Calculated properties

With DFT (r2SCAN), we obtain for rhombohedral GeTe in R3m, #160 (polar rhombohedral structure, in compression along [2-1-10], other stresses relaxed) (remark: not checked against measurements; in r2SCAN an instability sets in before the peak) a theoretical compressive strength at the first true-stress peak of 16.4 GPa, a compressive ε_eng at σ_peak of 19 % and a theoretical strength as a fraction of the modulus of elasticity E of 0.253.